First-principles data

## intermetallic CrAl3 [Pm-3m, No. 221]
r²SCAN results
magnetization M: 0.73 Bohr magnetons per atom

## intermetallic MnAu2 [I4/mmm, No. 139], (001) plane strained biaxially by +1.5%
PBEsol results
a-axis lattice constant: 3.395 Å
density: 15.15 g/cm³
average nearest-neighbor distance: 2.766 Å
shortest Mn–X distance (X in the first shell): 2.770 Å
out-of-plane strain normal to (001): -1.854 %
measured: unstrained MnAu2 (body-centred tetragonal, I4/mmm): a = 3.363 Å (powder, Debye-Scherrer X-ray diffraction), density = 15.33 g/cm³ (powder, Debye-Scherrer X-ray diffraction)

## intermetallic TiCoPdSn [F-43m, No. 216], at a pressure of 15 GPa
PBEsol results
volume per atom: 13.9 Å³ per atom

## ZrSnS4 (zirconium tin sulfide), two-dimensional structure, -0.5% equibiaxial in-plane strain
HSE06@PBE results
conduction band minimum below the vacuum level: 6.06 eV

## ScAsSe2Te, sheet, on the lattice of ScSbSe2Te
HSEsol results
remark: doubtful
conduction band minimum below the vacuum level: 4.67 eV

## intermetallic Cu2Pt [R32, No. 155]
r2SCAN+rVV10 results
remark: doubtful: it includes the strain energy of another functional's geometry
E_f: -0.11 eV per atom

## Sn2Cd2Se3Te [Pmmm], +2.25% biaxial strain in the (001) plane, other dimensions held
LDA results
N(E) within ~0.2 eV of E_F: 0.200 states/eV per atom

## ordered SnSe1.25S0.75 [Cm, No. 8], (010) plane strained biaxially by -2%
LAK results
calculated minimum direct band gap: 1.068 eV

## HfTa2Nb2N5 (hafnium tantalum niobium nitride) [R3m, No. 160]
PBE results
density: 12.04 g/cm³
average nearest-neighbor distance: 2.211 Å
a-axis lattice constant: 3.148 Å
unit-cell parameter c: 38.38 Å
mean Hf-site bond distance (CN = 6): 2.240 Å

## Cu3TaSe4 (copper tantalum selenide) [P-43m, No. 215]
PBEsol results
volume per atom: 22.0 Å³ per atom

## In2AlP3 (indium aluminum phosphide) [P3m1, No. 156], uniaxial strain ε = +0.8% along [0001]
GLLB-SC results
effective mass of electrons: 0.12 m_e

## ordered Ge0.5Si0.5O2 [C2/m, No. 12], at a pressure of 6 GPa
r2SCAN+D3(BJ) results
calculated minimum direct band gap: 4.032 eV

## ordered RuGe0.75Si0.25 [R3, No. 146], (0001) plane strained biaxially by -1%
r²SCAN results
a-axis lattice constant: 6.780 Å
unit-cell parameter c: 8.327 Å
density: 9.772 g/cm³
average nearest-neighbor distance: 2.427 Å
shortest Ru–X distance (X in the first shell): 2.418 Å
longest center-to-vertex distance in the Ru coordination polyhedron: 2.972 Å

## Pd2TeSe3 [P21], +0.5% uniaxial strain along [001]
PBEsol results
longest center-to-vertex distance in the Se coordination polyhedron: 2.660 Å
mean transverse strain ε_trans: -0.185 %

## ordered K0.5Li0.5Ta0.5Nb0.5O3 [R3, No. 146]
LDA results
remark: doubtful: it includes the strain energy of another functional's geometry
E_f: -2.96 eV per atom

## intermetallic Re2AgGa [P4/mmm, No. 123], at a pressure of 2 GPa
PBE results
N(E) within ~0.2 eV of E_F: 0.861 states/eV per atom
average Fermi velocity: 4.412 10⁵ m/s

## intermetallic TiNbRu2 [Fm-3m, No. 225], at a pressure of 5 GPa
r²SCAN results
average Fermi velocity: 3.649 10⁵ m/s

## WO3 (tungsten trioxide) [P1, No. 1], (001) plane strained biaxially by -2.25%
PBE results
a-axis lattice constant: 7.227 Å
lattice parameter b: 7.534 Å
unit-cell parameter c: 8.445 Å
density: 5.968 g/cm³
average nearest-neighbor distance: 1.827 Å
shortest W–X distance (X in the first shell): 1.719 Å
measured: unstrained WO3 (P21/c): density = 7.1369 g/cm³ (specific gravity)

## MgMn2Se3 (magnesium manganese selenide) [Cmcm, No. 63]
PBEsol results
effective mass of electrons: 0.70 m_e

## wurtzite zinc selenide [P6_3mc, No. 186]
GW (G₀W₀@PBE) results
calculated minimum direct band gap: 2.414 eV
measured: band gap = 2.8 eV (wurtzite, 0 K, direct)

## ordered Al0.5Ga0.5P0.5As0.5 [Pmc2_1, No. 26], at a pressure of 2 GPa
PBEsol results
remark: doubtful
static relative permittivity: 12.1

## ordered ZnTe0.75Se0.25 [P-43m, No. 215]
LDA results
remark: doubtful
orientationally averaged electronic relative permittivity ε_r,∞: 8.975
static refractive index n(0) averaged over directions: 2.996

## TiS3 (titanium trisulfide) [P2_1/m, No. 11], with the lattice vectors of HfS3
r2SCAN+D3(BJ) results
calculated minimum direct band gap: 0.771 eV
measured: unstrained TiS3 (P21/m): band gap = 1.3 eV

## LiCo6B4 (lithium cobalt boride) [P-6m2, No. 187], with the lattice vectors of LiCo6P4
PBE results
remark: doubtful: a control may not isolate what it is meant to, or may not be quite as described
magnetization M: 0.42 Bohr magnetons per atom